{"compound": "MoGaO₄F", "space_group": "P4/nmm, tetragonal", "system": "under 12 GPa", "method": "HSE", "dilatation ΔV/V [%]": -8.973}